## Tm$_{2}$LaCs$_{3}$Se$_{6}$ [C2/m, monoclinic]
r2SCAN+rVV10 results
electron effective mass along b: 0.47 m0
effective mass m$_{n}$* for electrons 6° away from the a axis: 0.48 m0
electron effective mass at 6° from c*: 0.57 m0

## CaBiSe2F [P4/nmm]
r2SCAN+rVV10 results
m$_{e}$* (∥ ab): 0.13 m0
electron effective mass along [001]: 8.0 m0

## NaLi2SiF8 [P2/m, monoclinic]
DFT-r2SCAN results
electron effective mass at 11° from the normal to the bc plane: 2.0 m0
conduction-band effective mass at 11° from the c axis: 14 m0

## Lu$_{2}$CBr$_{2}$ [P$\bar{3}$m1, trigonal]
r2SCAN+rVV10 results
m$_{e}$* (∥ ab): 0.33 m0
electron effective mass along [001]: 2.5 m0

## Ga$_{2}$NiSe$_{4}$ [P1, triclinic]
DFT-r2SCAN results
effective mass of electrons (18° from the normal to the a–c plane): 5.8 m0
electron effective mass m$_{e}$* at 11° to [111]: 7.2 m0
electron effective mass at 24° from the normal to the bc plane: 14 m0

## C4H9NO4S [Pc]
r2SCAN+rVV10 results
conduction-band effective mass at 12° from the c axis: 1.8 m0
electron effective mass at 12° from the normal to the bc plane: 3.2 m0
electron effective mass along b: 5.0 m0

## Ra2GaGeN [P21/m]
r2SCAN+rVV10 results
electron effective mass along b: 0.30 m0
conduction-band effective mass along the [101] axis: 0.44 m0
electron effective mass m$_{e}$* at 16° to [10$\bar{1}$]: 0.92 m0

## Tm$_{2}$NdRb$_{3}$O$_{6}$ [C2/m, monoclinic]
DFT-r2SCAN results
electron effective mass at 18° from the normal to the bc plane: 0.60 m0
electron effective mass along b: 0.61 m0
conduction-band effective mass at 18° from the c axis: 0.67 m0

## CuAgF$_{3}$ [P6$_{3}$/mmc, hexagonal]
DFT-r2SCAN results
m$_{e}$* (∥ ab): 2.7 m0
electron effective mass along [001]: 4.0 m0

## K3TiV2O8 [C2/m]
r2SCAN+U results
electron effective mass along b: 0.83 m0
electron effective mass at 6° from the normal to the bc plane: 1.9 m0
conduction-band effective mass at 6° from the c axis: 3.9 m0

## BeAgCl$_{4}$ [I$\bar{4}$, tetragonal]
r2SCAN+rVV10 results
m$_{e}$* (∥ ab): 4.6 m0
electron effective mass along [001]: 6.2 m0

## Sb$_{2}$OF$_{8}$ [P2/c, monoclinic]
r2SCAN+rVV10 results
electron effective mass m$_{e}$* at 5° to [10$\bar{1}$]: 0.92 m0
electron effective mass along b: 1.0 m0
electron effective mass at 28° from the normal to the bc plane: 1.3 m0

## PrRbHP$_{3}$O$_{10}$ [P$\bar{1}$, triclinic]
DFT-r2SCAN results
electron effective mass at 7° from c*: 0.53 m0
electron effective mass at 7° from the b axis: 0.54 m0
effective mass m$_{n}$* for electrons 6° away from the a axis: 0.62 m0

## In$_{2}$ZnTeSe$_{3}$ [P1, triclinic]
r2SCAN+rVV10 results
electron effective mass m$_{e}$* at 7° to [11$\bar{1}$]: 0.13 m0
electron effective mass m$_{e}$* at 6° to [1$\bar{1}$0]: 0.15 m0
electron effective mass m$_{e}$* at 13° to [111]: 0.18 m0

## Cs$_{2}$Mg(H$_{2}$P$_{2}$O$_{7}$)$_{2}$·2H$_{2}$O [P$\bar{1}$, triclinic]
DFT-r2SCAN results
electron effective mass m$_{e}$* at 22° to [111]: 0.50 m0
electron effective mass at 14° from c*: 0.51 m0
electron effective mass m$_{e}$* at 19° to [1$\bar{1}$0]: 0.53 m0

## Cs2NaRhBr6 [P-3m1]
r2SCAN+rVV10 results
m$_{e}$* (∥ ab): 0.89 m0
electron effective mass along [001]: 28 m0

## C$_{15}$H$_{13}$FN$_{2}$O [C2, monoclinic]
r2SCAN+rVV10 results
electron effective mass along b: 1.7 m0
electron effective mass at 24° from c*: 3.1 m0
conduction-band effective mass along the [10$\bar{1}$] axis: 20 m0

## ZrCe$_{2}$Na$_{3}$Se$_{6}$ [C2/m, monoclinic]
r2SCAN+rVV10 results
electron effective mass m$_{e}$* at 6° to [10$\bar{1}$]: 0.59 m0
electron effective mass along b: 0.90 m0
electron effective mass m$_{e}$* at 6° to [101]: 0.96 m0

## C8H9NO [P-1]
r2SCAN+rVV10 results
electron effective mass m$_{e}$* at 16° to [01$\bar{1}$]: 0.97 m0
electron effective mass m$_{e}$* at 3° to [011]: 2.3 m0
electron effective mass at 13° from the normal to the bc plane: 5.8 m0

## Gd2ReO5 [P4/n]
DFT-r2SCAN results
m$_{e}$* (∥ ab): 0.94 m0
electron effective mass along [001]: 2.2 m0

## K$_{2}$Co(SeO$_{4}$)$_{2}$·2H$_{2}$O [P$\bar{1}$, triclinic]
r2SCAN+U results
electron effective mass at 31° from the normal to the bc plane: 0.58 m0
effective mass m$_{n}$* for electrons 40° away from the a axis: 0.59 m0
conduction-band effective mass at 31° from the c axis: 0.70 m0

## TaO$_{2}$F [Imma, orthorhombic]
DFT-r2SCAN results
m$_{e}$*[100]: 0.35 m0
electron effective mass along [001]: 0.62 m0
electron effective mass along b: 15 m0

## Cm2O2S [P-3m1]
DFT-r2SCAN results
m$_{e}$* (∥ ab): 1.2 m0
electron effective mass along [001]: 0.91 m0

## C$_{6}$H$_{20}$CuNiO$_{16}$ [P$\bar{1}$, triclinic]
r2SCAN+U+rVV10 results
conduction-band effective mass along the [111] axis: 16 m0

## BeB$_{2}$H$_{8}$ [C2/c, monoclinic]
r2SCAN+rVV10 results
electron effective mass along [001]: 0.46 m0
electron effective mass along b: 2.6 m0
effective electron mass along a*: 7.0 m0

## AgNaCl$_{4}$ [P2$_{1}$/c, monoclinic]
r2SCAN+rVV10 results
electron effective mass at 24° from c*: 0.98 m0
electron effective mass m$_{e}$* at 15° to [10$\bar{1}$]: 1.4 m0
electron effective mass along b: 4.6 m0

## C$_{12}$H$_{10}$Br$_{2}$O$_{3}$ [P$\bar{1}$, triclinic]
r2SCAN+rVV10 results
conduction-band effective mass at 9° from the c axis: 6.1 m0
electron effective mass at 16° from the b axis: 9.7 m0
electron effective mass at 16° from the normal to the bc plane: 14 m0

## SrCu2SiSe4 [I222]
DFT-r2SCAN results
electron effective mass along [001]: 0.32 m0
m$_{e}$*[100]: 0.40 m0
electron effective mass along b: 0.53 m0

## InNa$_{5}$Cl$_{6}$ [C2/m, monoclinic]
r2SCAN+rVV10 results
electron effective mass along b: 0.64 m0
effective mass m$_{n}$* for electrons 6° away from the a axis: 0.65 m0
electron effective mass at 6° from c*: 3.0 m0

## UCaLiS$_{4}$ [Imma, orthorhombic]
r2SCAN+rVV10 results
m$_{e}$*[100]: 20 m0
electron effective mass along [001]: 28 m0

## CuYSrTeSe$_{2}$ [Cmcm, orthorhombic]
r2SCAN+rVV10 results
m$_{e}$*[100]: 0.33 m0
electron effective mass along [001]: 1.1 m0
electron effective mass along b: 1.6 m0

## CaS$_{2}$O$_{6}$ [R3, rhombohedral]
r2SCAN+rVV10 results
m$_{e}$* (∥ ab): 0.70 m0
electron effective mass along [001]: 5.2 m0